Simulation summary

1. Si(100) (2×1) surface with two H per dimer, one on each dimer atom, reaction Si-H* + BCl3 → Si-BCl2* + HCl (ligand exchange on a hydrogen-ended surface), 1.18 nm² surface cell: ωB97M-V//r2SCAN+rVV10 with a CCSD(T) cluster correction (remark: not checked against measurements) adsorption energy before reaction (negative if bound) -0.32 eV, reaction energy (from the separated reactants to the separated products) 0.49 eV, reaction energy (from the separated reactants to the adsorbed products, before desorption) 0.31 eV, desorption energy of the gaseous product 0.18 eV